SrBaS<sub>2</sub>O<sub>8</sub> (space group No. 164), substitutional La on the Sr site (LaSr), doped with 16.7% lanthanum / DFT-r2SCAN / net spin magnetisation per cell 1 Bohr magnetons / largest on-site spin moment 0.194 Bohr magnetons
H6AsNO4 (space group I-42d), Sn substituting for As, 1 in 4 / DFT-r2SCAN / net spin magnetisation per cell 1 Bohr magnetons
InTi<sub>3</sub>N (space group No. 166), substitutional S on the N site (SN), 1 out of 7 / DFT-PBEsol (remark: doubtful: the moment doesn't fit the electron count, so bands are partly filled on this k-mesh) / net spin magnetisation per cell 2.378 Bohr magnetons / largest on-site spin moment 0.091 Bohr magnetons
Al<sub>2</sub>GaAs<sub>3</sub> (space group No. 186), substitutional Ge on the As site (GeAs) (next to 4 Al), 1 out of 24 / DFT-HSE06 (remark: doubtful: a missing or small moment may come from starting with too little spin, or none) / net spin magnetisation per cell 0.000 Bohr magnetons / largest on-site spin moment 0.000 Bohr magnetons
InAl3P3Sb (space group R3m), Zn substituting for Al (next to 4 P), 1 in 12 / rVV10 (remark: doubtful: the moment doesn't fit the electron count, so bands are partly filled on this k-mesh) / net spin magnetisation per cell 0.554 Bohr magnetons / largest on-site spin moment 0.061 Bohr magnetons
n = 2 Ruddlesden–Popper Ti<sub>2</sub>Sr<sub>3</sub>O<sub>7</sub>, substitutional In on the Sr site (InSr) (12-fold site), 1 out of 6 / MS1 (remark: doubtful: the moment doesn't fit the electron count, so bands are partly filled on this k-mesh) / net spin magnetisation per cell 0.875 Bohr magnetons / largest on-site spin moment 0.416 Bohr magnetons
FeB<sub>2</sub>O<sub>4</sub> (space group No. 15), neutral missing O atom (VO) (4-fold site), 28-atom simulation cell / DFT-r2SCAN (remark: not the ground state) / net spin magnetisation per cell 14 Bohr magnetons / largest on-site spin moment 3.462 Bohr magnetons
Bi4Si3O12 (space group I-43d), W substituting for Bi, 1 in 8 / optB88-vdW / net spin magnetisation per cell 3 Bohr magnetons / largest on-site spin moment 2.426 Bohr magnetons
Ba2ScBiO6 (space group Fm-3m), Hf substituting for Bi, 1 in 4 / DFT-HSE06 (remark: doubtful) / net spin magnetisation per cell 1 Bohr magnetons
ScOF (space group No. 70), substitutional Mg on the Sc site (MgSc), 1 out of 8 / AK13 / net spin magnetisation per cell 1 Bohr magnetons / largest on-site spin moment 0.182 Bohr magnetons
Cd<sub>3</sub>LiKO<sub>4</sub> (space group No. 8), substitutional P on the O site (PO) (site 1 of 4), 1 out of 12 / DFT-r2SCAN / net spin magnetisation per cell 1 Bohr magnetons / largest on-site spin moment 0.435 Bohr magnetons
AlIn<sub>3</sub>As<sub>2</sub>Sb<sub>2</sub> (space group No. 1), neutral missing In atom (VIn) (site 1 of 3), 32-atom simulation cell / r2SCAN0 / net spin magnetisation per cell 1 Bohr magnetons / largest on-site spin moment 0.172 Bohr magnetons
Zn<sub>4</sub>Mg<sub>3</sub>Se<sub>7</sub> (space group No. 160), substitutional As on the Se site (AsSe) (site 7 of 7), 1 out of 21 / optB88-vdW (remark: doubtful: the moment doesn't fit the electron count, so bands are partly filled on this k-mesh) / net spin magnetisation per cell 0.842 Bohr magnetons / largest on-site spin moment 0.477 Bohr magnetons
ferroelectric NbLiO<sub>3</sub>, substitutional Ir on the Nb site (IrNb), 1 out of 8 / SOGGA / net spin magnetisation per cell 1.999 Bohr magnetons / largest on-site spin moment 1.044 Bohr magnetons
YHBrI (space group No. 187), neutral missing Y atom (VY) (site 1 of 2), 32-atom simulation cell / r2SCAN+D3(BJ) / net spin magnetisation per cell 0.936 Bohr magnetons / largest on-site spin moment 0.105 Bohr magnetons
NaCl-type SnSe, substitutional Mn on the Sn site (MnSn), 1 out of 16 / N12 / net spin magnetisation per cell 5 Bohr magnetons / largest on-site spin moment 4.106 Bohr magnetons
Np<sub>4</sub>SO<sub>3</sub> (space group No. 221), substitutional Br on the S site (BrS), 1 out of 4 / PBEsol+U / net spin magnetisation per cell 66.31 Bohr magnetons / largest on-site spin moment 3.457 Bohr magnetons
Sr2HFCl2 (space group P-4m2), S substituting for Cl, 1 in 16 / DFT-r2SCAN / net spin magnetisation per cell 1 Bohr magnetons
SnCa<sub>3</sub>F<sub>2</sub> (space group No. 63), neutral missing F atom (VF), 24-atom simulation cell / DFT-PBEsol / net spin magnetisation per cell 1 Bohr magnetons / largest on-site spin moment 0.043 Bohr magnetons
CsH (space group P-6m2), Ba substituting for Cs, 1 in 18 / WC (remark: doubtful) / net spin magnetisation per cell 0.271 Bohr magnetons / largest on-site spin moment 0.007 Bohr magnetons
ilmenite-type SnZnO<sub>3</sub> (space group No. 148), substitutional Cu on the Sn site (CuSn), 1 out of 8 / DFT-r2SCAN / net spin magnetisation per cell 1 Bohr magnetons / largest on-site spin moment 0.605 Bohr magnetons
BiSrO<sub>3</sub> (space group No. 146), neutral missing Sr atom (VSr) (site 2 of 2), 30-atom simulation cell / rSCAN (remark: doubtful: the moment doesn't fit the electron count, so bands are partly filled on this k-mesh) / net spin magnetisation per cell 0.867 Bohr magnetons / largest on-site spin moment 0.135 Bohr magnetons
Ga7BAs4Sb4 (space group Amm2), Fe substituting for Ga (site 3 of 5), 1 in 14 / DFT-PBEsol (remark: doubtful: the moment doesn't fit the electron count, so bands are partly filled on this k-mesh) / net spin magnetisation per cell 3.592 Bohr magnetons / largest on-site spin moment 2.731 Bohr magnetons
Bi<sub>2</sub>Ba<sub>4</sub>S (space group No. 12), neutral missing S atom (VS), 28-atom simulation cell / DFT-r2SCAN (remark: doubtful: the moment doesn't fit the electron count, so bands are partly filled on this k-mesh) / net spin magnetisation per cell 1.64 Bohr magnetons / largest on-site spin moment 0.060 Bohr magnetons